DFT results

Within SOGGA, CuRhScSi2 (100) in I-4m2 (slab thickness = 3.8 Å) (remark: doubtful: it includes the strain energy of another functional's geometry) is found to have an E_surf of 1.94 J m-2.